First-principles data

According to DFT-LDA, a 2D slab of GeSb₂S₂Te₂ has a calculated energy gap of 0.74 eV.
According to DFT (PBE), PdRuSi2 (P21/m) has a lattice constant a of 5.644 angstrom, a cell parameter along the b axis of 3.122 angstrom, a unit-cell edge length c of 6.478 angstrom, a mass density of 7.671 g/cm3, a mean nearest-neighbour (NN) spacing of 2.436 angstrom and a conventional unit cell angle β of 90.47 degrees.
At the PET-OMAD-S (machine-learned potential) level, α-Bi2Pd (C2/m) (started as P-1) (remark: doubtful: it includes the strain energy of another functional's geometry) shows a formation enthalpy of -0.27 eV atom⁻¹.
At the MACE-MPA-0 (machine-learned potential) level, Mg2Hg3Zn3S8 (P3m1) (+1% biaxial strain in the (0001) plane) shows a cell volume per atom of 23.7 Å³/atom.
At the r²SCAN+rVV10 level, β-SnS (Cmcm) shows a mass density of 5.235 g/cm3, a mean nearest-neighbour (NN) spacing of 2.575 angstrom, a lattice constant a of 4.067 angstrom, a cell parameter along the b axis of 11.57 angstrom, a unit-cell edge length c of 4.067 angstrom and a smallest separation between any tin atom and another atom of 2.575 angstrom. In the lab, SnS (Pnma) shows a density of 5.08 g/cm³ (288 to 298 K).
At the PBE+D3 level, Sn₃S₅Se (P3m1) (+1% uniaxial strain along [11-20]) shows a cell volume per atom of 24.0 Å³/atom.
According to HSE06 hybrid DFT, spinel Ni₂MgO₄ (spins ferromagnetic) has a calculated energy gap of 0.00 eV.
According to r2SCAN meta-GGA, Nb₂LiKO₆ (C2) (+2.4% biaxial strain in the (001) plane) (remark: doubtful) has a hole effective mass (harmonic mean over directions) of 1.985 m0.